Calculated properties

Compound & Space group & Case & Theory & Remark & Result \\
\hline
BiSr2F & #14 & H interstitial defect (H_i) & the study of a defect (r²SCAN, against HSE06's band edges) & - & defect formation energy for a midgap Fermi level, minimized over the allowed atomic chemical potentials 1.18 eV; defect formation energy of the +1 hydrogen interstitial at the valence band edge with respect to gaseous H2 0.76 eV \\
MoAl12 & Im-3 & - & DFT (r2SCAN) & - & volume per atom 16.5 Å³/atom \\
AlAu6V2C & #10 & (001) facet, terminated at a different atomic plane & DFT (r2SCAN) & - & specific surface energy 0.93 J/m² \\
CuYCaBr6 & #5 & - & DD-r²SCANH with spin-orbit coupling & - & difference between the lowest direct and fundamental band gaps (E_dir − Eg) in DD-r2SCANH 0.12 eV \\
TaInS2 & #187 & - & DFT (r2SCAN) & - & enthalpy of formation -1.01 eV/atom \\
MgCsBr3 & #194 & Se at the Br position (SeBr) & the study of a defect (r²SCAN+rVV10, against HSE06's band edges) & - & defect formation energy for a midgap Fermi level, minimized over the allowed atomic chemical potentials 0.70 eV; acceptor PL peak energy 2.50 eV; classical capture barrier 2.10 eV \\
Pb2TlO2Br & #129 & - & DD-r²SCANH with spin-orbit coupling & - & theoretical energy gap 1.72 eV \\
CuGaS2 grown at 900 °C (anion share 1, Cu share 1) with Zn at a doping level of 10^18 cm⁻³ & - & - & VASP (PBEsol) & in holes, at the solubility limit & log10 doping limit (cm⁻³) 20.97 \\